DFT results

Q: What does DFT (r2SCAN) give for an O atom (bonded to 4 Zn; 3.36 Å from the defect) at an O vacancy holding one H (charge +1; as H on metal; the missing O was bonded to 1 Ga and 3 Zn; nearest metals Zn at 1.9 Å, Ga at 2.0 Å, Zn at 2.0 Å, Zn at 2.4 Å and Zn at 3.1 Å) in amorphous Ga-Zn oxide (Ga:Zn = 1:5) (remark: such values missed their lab check; a learned potential made the glass)?
A: The ¹⁷O QCC (C_Q) is -1.20 MHz and the asymmetry parameter η of the electric field gradient tensor is 0.75.

Task: estimate the DFT (r2SCAN) result for the recoil ejection of Cl from the surface of initially clean Ge(100)-p(2×2) (asymmetric dimers) with 4.7 Cl/nm² added (outermost Cl coordinated to 1 Ge of the surface, kicked straight out along the normal, lateral cell area 1.28 nm², 0 K) (remark: this method missed its lab check on differences between elements' cohesive energies).
Answer: neutral Cl removal energy at frozen geometry 3.54 eV

Task: estimate the HSE06+D3(BJ) result for an O vacancy near the interface of a-HfO2 on ML MoS2 (distance to interface 2 = 5.0 Å, in a-HfO2, Hf coordination number 3) (remark: one site in one model; one charge is only metastable; the defect moves or rebonds away from this site; not converged with the cell's size; a lower structure may be missing; this method missed its lab check).
Answer: CTL (+2/+1) referenced to the VBM of single-layer MoS2 5.64 eV, depth of the (+2/+1) trap level below the conduction band edge of monolayer MoS2 -3.52 eV, trap energy ET − EV for the +2/+1 transition, with respect to the a-HfO2 valence band 6.52 eV, trap depth below the conduction band of amorphous HfO2, +2/+1 transition -0.96 eV, CTL (+2/0) referenced to the VBM of single-layer MoS2 4.22 eV and depth of the (+2/0) trap level below the conduction band edge of monolayer MoS2 -2.10 eV

Task: estimate the transition-state theory with Eckart tunneling on r2SCAN-D4//ωB97X-D3(BJ) result for the gas-phase reaction Hf(CH3O)(MeCp)2(CH3) + Si(NH2)4 → Hf(CH3O)(MeCp)(CH3)(NH2) + Si(NH2)3(cyclo[C(CH3)CHCHCHCH]) (second reactant: a molecular model of an amino group; surface modeled: silicon nitride) (remark: not checked against measurements; another of the model's groups binds in the highest saddle, which may lie too low).
Answer: log10(k∞/cm³ molecule⁻¹ s⁻¹) at 100 °C -33.8, log10(k∞/cm³ molecule⁻¹ s⁻¹) at 200 °C -30.3, log10(k∞/cm³ molecule⁻¹ s⁻¹) at 300 °C -28.0 and log10(k∞/cm³ molecule⁻¹ s⁻¹) at 400 °C -26.4

Task: estimate the DFT (r2SCAN) result for B diffusion along the (11-22)[1-100] symmetric tilt grain boundary in hcp Ru (remark: this method missed its lab check).
Answer: activation energy Q for diffusion parallel to [1-100], incl. any defect formation 2.91 eV, activation energy Q for diffusion parallel to [11-2-3], incl. any defect formation 2.22 eV, change in diffusion activation energy from bulk to boundary (direction of lowest activation energy) 0.47 eV and activation energy in the easiest direction minus the bulk value, plus the segregation energy -1.05 eV

Q: What does r2SCAN+rVV10 give for adsorbed W(CO)6 on hydroxylated bixbyite-type In2O3(111), 3.4 bridging OH/nm² (undissociated, 0.56 molecules/nm²) (remark: a bond of the surface opens)?
A: The adsorbate net charge from Bader analysis is -0.25 e and the shift in the local vacuum level above the surface upon adsorption is 1.07 eV.

Task: estimate the HISS result for oxygen interstitial (O_i) in a-In-Ga-Zn-O with In:Ga:Zn = 3:2:1 (site whose relaxed q = 0 state is a peroxy group, bonds in Å: first O to Ga 1.88 and In 2.26, second O to In 2.10 and 2.24) (remark: a learned potential made the glass; not checked against measurements, and a related check on crystals missed; a single hole may be bound too weakly; one site in one model).
Answer: U_eff -1.90 eV

Task: estimate the DFT (r2SCAN) result for a pair made of a Fe dopant on a Ga site and a Li dopant on a Ga site in wurtzite gallium nitride (charge -2, Cs symmetry, atom: the defect's Li, with 4 N as neighbours).
Answer: largest principal self-force constant with all other atoms frozen 5.97 eV/Å², on-site force constant along the intermediate principal axis (all other atoms fixed) 5.59 eV/Å² and on-site IFC (softest axis, other atoms fixed) 5.21 eV/Å²

Task: estimate the HISS result for a •N≡Si2Ga dangling bond with an added F, near the interface of Si3N4 on polar-face Al0.25Ga0.75N (within amorphous Si3N4, 1.4 Å from interface 1 (Al0.25Ga0.75N (0001), metal face, against Si3N4)) (remark: one site in one model; a lower structure may be missing; the passivant doesn't stay bonded at the defect; the defect moves or rebonds away from this site; a nearby site is lower; a lower state of another sort isn't counted; the same calculation in HSE06 missed its lab check).
Answer: thermodynamic charge transition level ε(0/-1) referenced to the Al0.25Ga0.75N valence band maximum 1.35 eV

Q: What does RPBE on r2SCAN geometries give for an interstitial Na atom in ditantalum nitride (#162) (remark: not checked against measurements)?
A: The dissolution energy of Na, referenced to bulk Na is 8.75 eV.

Q: What does r2SCAN ΔSCF on HSE06 geometries give for a Si atom (bonded to 5 O at 1.65 to 1.83 Å; 2.3 Å from the defect's centre; 1.1 Å into the amorphous SiO2 from the interface) at interstitial H (charge +1; 1.5 Å into the amorphous SiO2 from the interface) in a stack of monoclinic HfO2(001) on amorphous SiO2 (remark: atoms' shifts narrowly missed their lab check; one small model of the interface; the frozen core made Si's shifts 12% too large in test molecules)?
A: The Si 2p chemical shift from the average binding energy in the bulk-like region of the amorphous SiO2 in the absence of the defect is 0.14 eV.

Task: estimate the r2SCAN molecular dynamics result for one impact of a neutral 5 eV Cl atom on Cl-terminated Si(100)-(2×1) (one Cl per dimer atom) (normal-incidence trajectory, lateral offset 1.91 Å from Si (1.2 Å below top) and 0.14 Å from Si (2.5 Å below top), T = 0 K, depths from the top host atom (positive into the slab)) (remark: one trajectory, not a mean).
Answer: nearest-neighbor distance of the projectile at t = 75.3 fs 2.77 Å, nearest-neighbor distance of the projectile at t = 87.1 fs 2.33 Å, nearest-neighbor distance of the projectile at t = 101.7 fs 2.09 Å, nearest-neighbor distance of the projectile at t = 104.7 fs 2.09 Å, nearest-neighbor distance of the projectile at t = 182.7 fs 2.10 Å and nearest-neighbor distance of the projectile at t = 224.7 fs 1.96 Å

Task: estimate the PBEsol on HSE06 geometries result for a pair made of a Si dopant on an Al site and an interstitial H atom in theta-alumina (#12) (charge +1, spin 1/2, on the Al site with 4 O at a mean 1.77 Å, about C1 symmetry, nucleus: O with 1 Si at 1.66 Å and 2 Al at 1.81 to 1.91 Å, 2.47 Å from the atom with the most spin) (remark: this charge is never the stable one).
Answer: ¹⁷O isotropic hyperfine coupling constant -41.4 MHz, axial component of the ¹⁷O hyperfine tensor, (A∥ − A_iso)/2 -8.52 MHz, CQ(¹⁷O) 4.40 MHz and Voronoi spin population of the atom 0.054 electrons

Task: estimate the DFT-PBEsol result for Sn on Zr's site at the prismatic ⟨a⟩ edge dislocation in Zr (P63/mmc) (Burgers vector 1/3⟨11-20⟩, line along [0001], glide plane (1-100), one defect per 10.2 Å of line) (remark: the same calculation in r2SCAN missed its lab check in other metals).
Answer: defect–dislocation binding energy, positive for attraction 0.22 eV

Q: What does RPBE on r2SCAN+rVV10 geometries give for a zero-bias MIM junction of FE Hf0.5Zr0.5O2(001) (Pca2_1) with Mo(110) on both sides (8 cation planes thick, ordered alloy, bcc Mo strained to fit the film, abrupt single-domain model, polarization counted from cubic fluorite, polarized from bottom to top, with one O vacancy between cation planes 7 and 8 from the bottom, on a site that is threefold in the bulk, one per 79 Å², neutral cell) (remark: not checked against measurements)?
A: The vacancy creation energy referred to O2 at 0 K, with no correction is 5.41 eV.

Q: What does r2SCAN+rVV10//rev-vdW-DF2 give for the elementary step MoF6* → MoF5* + F* on tetragonal MoSi2(112) (Si termination) with N(CH3)2 pre-adsorbed at 3.2 per nm² (supercell area of 1.24 nm²) (remark: the same calculation in rev-vdW-DF2 missed its lab check on clean surfaces' barriers; the saddle is mainly another motion than the bond's breaking)?
A: The Ea from the adsorbed reactant is 0.57 eV.